First-principles data

hybrid DFT (HSE06) predicts that Hg2Mo2O7 (P-1) has a calculated direct gap E$_{g}$^dir of 3.03 eV.